According to r²SCAN, Sr4Ag9In13 in P-6m2 has a nearest neighbours (Ag–In) of 2.69 Å and a nearest neighbours (Sr–Ag) of 3.46 Å.